crystal	symmetry	system	method	remark	substitution energy E_sub [eV]
V₅B₂Si	Fmmm	substitutional hafnium impurity at the vanadium site (3-fold site), 1 in every 20 substituted	GGA-PBE	-	0.98
Al₄SbAs₃	P4̄3m	substitutional tin impurity at the antimony site, 1 in every 4 substituted	GGA-PBEsol	doubtful	1.45
Al6P4AsSb	Cm	Se substituting for P (site 2 of 4), 1 in 12	GGA-PBE	doubtful: it includes the strain energy of another functional's geometry	0.79
Cu₃PTe₄	I4̄2m	substitutional zinc impurity at the copper site (site 1 of 2), 1 in every 12 substituted	GGA-PBEsol	-	-0.21